Simulation summary

## ZrO2 in the monoclinic P21/c phase, coherent with the (101) plane of the polar phase at -3% biaxial strain, in its own most stable orientation
r2SCAN+rVV10 results
remark: the monoclinic phase is strongly distorted
mean Z* of Zr: 5.37 e
mean Z* of O: -2.69 e